formula, space group, functional, shear modulus G [GPa], E [GPa]
Hf2SiB, I4_1md, r²SCAN, 135, 326
BeZnGa4SnGeP8, P-42_1m, r²SCAN, 57, 139
Ti8Ga4N, Pmmm, r²SCAN, 67, 172
Sc6CuSn2, P-62m, r2SCAN+rVV10, 38, 98
La3Ti4O12, Im-3, r²SCAN, 106, 269
Ti2Ir5Ga, P4/mmm, r²SCAN, 137, 353
BiGaHf2O8, P2, r²SCAN, 75, 196
Sc6Mg2O, Fm-3m, GGA-PBEsol, 43, 107